* LaCuOTe (P4/nmm): hybrid DFT (HSE06) cell volume per atom 20.5 Å³/atom
* InSb3Te6 (R-3m): r2SCAN+rVV10 cell volume per atom 32.4 Å³/atom
* BaCu2ZnSe3 (P42/mmc): r2SCAN+rVV10 cell volume per atom 22.9 Å³/atom
* Ca3AuSn3 (Imm2): DFT (r2SCAN) cell volume per atom 29.1 Å³/atom
* Pd2SbPo (P-6m2): r2SCAN+rVV10 cell volume per atom 21.9 Å³/atom
* Ti2AlC MAX phase (P63/mmc): DFT (r2SCAN) cell volume per atom 13.8 Å³/atom
* inverse spinel dimagnesium titanate (Imma): DFT (r2SCAN) cell volume per atom 10.7 Å³/atom
* Mg3SbN (Pm-3m): DFT (r2SCAN) cell volume per atom 16.3 Å³/atom